First-principles data

Crystal, System, Functional, Remark, "Formation energy (gas-phase references: CH₄, H₂O, H₂) [eV]", Adsorption energy relative to that on the clean surface (positive = destabilized) [eV]
CH2CH2OH adsorbed on Mo(110) precovered with 4.5 N(CH3)2 per nm², 1.12 nm² cell, r2SCAN+rVV10//rev-vdW-DF2, "the same calculation in rev-vdW-DF2 missed its lab check on clean surfaces; the layer rearranges into a higher form than its reference, and a lower one may exist", 1.98, 1.07